DFT results

formula; space group; measured; method; result
MgLi₂GeO₄; Pc, no. 7; -; r2SCAN; "ρ 3.35 g/cc; ΔE vs. competing phases -15 meV atom⁻¹; cohesive energy Ec 4.87 eV per atom"
NaScTe2; R-3m; -; r2SCAN; "ρ 4.64 g/cc; ΔE vs. competing phases -91 meV atom⁻¹; cohesive energy Ec 3.82 eV per atom"
Sn₂Zr; Fddd, no. 70; -; r2SCAN; "ρ 7.98 g/cc; ΔE vs. competing phases -45 meV atom⁻¹; cohesive energy Ec 4.51 eV per atom; DOS at EF 0.34 per eV per atom"
MoYC₂; Pnma, no. 62; -; PBEsol; "ρ 6.84 g/cc; ΔE vs. competing phases 37 meV atom⁻¹; DOS at EF 0.38 per eV per atom"
CuLuO₂; R3̄m, no. 166; -; r2SCAN; "ρ 7.76 g/cc; ΔE vs. competing phases 31 meV atom⁻¹; cohesive energy Ec 6.05 eV per atom"
Bi3Se2S; P-3m1; -; r²SCAN+D4; "ρ 7.65 g/cc; ΔE vs. competing phases 28 meV atom⁻¹; DOS at EF 0.06 per eV per atom"
Mn₃O₂F₄; P4₂/mnm, no. 136; -; r2SCAN; "ρ 4.31 g/cc; ΔE vs. competing phases 21 meV atom⁻¹; cohesive energy Ec 4.67 eV per atom"
VNiTe₂; P3̄m1, no. 164; -; r²SCAN+rVV10; "ρ 7.27 g/cc; ΔE vs. competing phases 105 meV atom⁻¹; cohesive energy Ec 4.03 eV per atom; DOS at EF 0.54 per eV per atom"
Dy2O2(SO4); C2/c; -; r2SCAN; "ρ 7.16 g/cc; ΔE vs. competing phases -65 meV atom⁻¹"
Ti₅CN₄; R3̄m, no. 166; -; r2SCAN; "ρ 5.32 g/cc; ΔE vs. competing phases 11 meV atom⁻¹; cohesive energy Ec 6.78 eV per atom; DOS at EF 0.39 per eV per atom"
Dy9B5S21; R3; -; r2SCAN; "ρ 5.31 g/cc; ΔE vs. competing phases 23 meV atom⁻¹"
CuMg₄O₁₀As₂; P1̄, no. 2; -; r²SCAN+U; "ρ 3.76 g/cc; ΔE vs. competing phases 71 meV atom⁻¹"
LuRu2Si2; I4/mmm; -; r2SCAN; "ρ 8.93 g/cc; ΔE vs. competing phases -110 meV atom⁻¹; cohesive energy Ec 6.18 eV per atom; DOS at EF 0.43 per eV per atom"
Ni₅BaGe₃; Cmcm, no. 63; -; r2SCAN; "ρ 7.71 g/cc; ΔE vs. competing phases 3 meV atom⁻¹; cohesive energy Ec 4.50 eV per atom; DOS at EF 0.50 per eV per atom"
lepidocrocite (FeO2H); Cmcm; density = 4.09 g/cm³ (lepidocrocite, specific gravity); r²SCAN+U; "ρ 4.19 g/cc; ΔE vs. competing phases 60 meV atom⁻¹"
BaAsF; Cmcm, no. 63; -; r²SCAN+rVV10; "ρ 5.42 g/cc; ΔE vs. competing phases -20 meV atom⁻¹; cohesive energy Ec 4.68 eV per atom; DOS at EF 0.18 per eV per atom"
LuP₃O₉; Cc, no. 9; -; r²SCAN+rVV10; "ρ 3.78 g/cc; ΔE vs. competing phases 13 meV atom⁻¹; cohesive energy Ec 5.85 eV per atom"
Ba3Al3N5; P-1; -; r2SCAN; "ρ 5.25 g/cc; ΔE vs. competing phases 42 meV atom⁻¹; cohesive energy Ec 4.89 eV per atom"
Pr5Si4; P41212; density = 5.829 g/cm³ (X-ray); PBEsol; "ρ 5.82 g/cc; ΔE vs. competing phases 14 meV atom⁻¹; DOS at EF 0.96 per eV per atom"
Ti₂Bi₅O₁₂; C2/m, no. 12; -; r2SCAN; "ρ 8.28 g/cc; ΔE vs. competing phases 62 meV atom⁻¹; cohesive energy Ec 4.76 eV per atom; DOS at EF 0.10 per eV per atom"
Co₆Fe₅Si; Immm, no. 71; -; r2SCAN; "ρ 8.09 g/cc; ΔE vs. competing phases 13 meV atom⁻¹; cohesive energy Ec 4.97 eV per atom; DOS at EF 0.29 per eV per atom"
Ag₂RuSc₈; C2/m, no. 12; -; r2SCAN; "ρ 4.76 g/cc; ΔE vs. competing phases 23 meV atom⁻¹; cohesive energy Ec 4.27 eV per atom; DOS at EF 0.36 per eV per atom"
MgCu₂SiTe₃S; Cm, no. 8; -; r²SCAN+rVV10; "ρ 4.97 g/cc; ΔE vs. competing phases 88 meV atom⁻¹; cohesive energy Ec 3.59 eV per atom"
In₂AgAsS₂; I4̄m2, no. 119; -; r²SCAN+rVV10; "ρ 5.17 g/cc; ΔE vs. competing phases 54 meV atom⁻¹; cohesive energy Ec 3.41 eV per atom"
GaPtSr₂; Amm2, no. 38; -; vdW-DF-cx; "ρ 6.53 g/cc; ΔE vs. competing phases 18 meV atom⁻¹; DOS at EF 0.64 per eV per atom"
Hg₂GeSiSb₄; I4̄, no. 82; -; r²SCAN+rVV10; "ρ 6.74 g/cc; ΔE vs. competing phases 113 meV atom⁻¹; cohesive energy Ec 2.56 eV per atom; DOS at EF 0.01 per eV per atom"
beta-FeSi₂; -; density = 4.75 g/cm³ (pycnometry); r2SCAN; "ρ 5.08 g/cc; ΔE vs. competing phases -100 meV atom⁻¹; cohesive energy Ec 4.95 eV per atom"
BiSb₃F₂₀; C2, no. 5; -; r²SCAN+D4; "ρ 4.80 g/cc; ΔE vs. competing phases -3 meV atom⁻¹"
FeTbSi; P4/nmm, no. 129; -; r2SCAN; "ρ 7.37 g/cc; ΔE vs. competing phases 53 meV atom⁻¹; DOS at EF 0.77 per eV per atom"
CrPdSbO₆; P4₂nm, no. 102; -; r²SCAN+U; "ρ 6.47 g/cc; ΔE vs. competing phases 7 meV atom⁻¹"
ScCuIn2; Cmcm; -; PBEsol; "ρ 7.29 g/cc; ΔE vs. competing phases 68 meV atom⁻¹; DOS at EF 0.48 per eV per atom"
BeZr₂As; P2₁/m, no. 11; -; r2SCAN; "ρ 6.50 g/cc; ΔE vs. competing phases -29 meV atom⁻¹; cohesive energy Ec 5.40 eV per atom; DOS at EF 0.46 per eV per atom"